DFT results

When Al7Cu2Hf3 [R-3m] is calculated with r²SCAN+SOC (remark: doubtful: it includes the strain energy of another functional's geometry), the formation energy from the elements is -0.40 eV/atom.